Simulation summary

Crystal	Space group	System	Method	Remark	Result
alpha-quartz SiO₂	No. 154	defect pair of a boron atom occupying a silicon lattice site and a boron atom occupying a silicon lattice site (B_Si–B_Si), charge -1, C1 symmetry, local vibrational mode: the 3rd highest of 3, shared by the defect's B and B, in a phonon gap	DFT-r2SCAN	its lab check passed, but had no case like this; may lie within the host's longitudinal optical band	harmonic wavenumber 884 cm-1; harmonic wavenumber (¹⁰B in place of ¹¹B at both of the defect's B) 905 cm-1
clean Si(001)-2×1	-	band of the twist of SiH2 bonded to C and Si (mixed with the rock of CH3 bonded to Si; one mode per cell) at the reacting site after the step SiH3CH3(g) → SiH2CH3* + H* (at the two atoms of one dimer (bare Si and bare Si)), 2.4 nm² cell	r2SCAN+rVV10	the product may have lower forms	harmonic wavenumber 606 cm-1; harmonic wavenumber with D in place of H 448 cm-1